Within r²SCAN, HfNbN in No. 156 is found to have a formation energy of -1.20 eV per atom.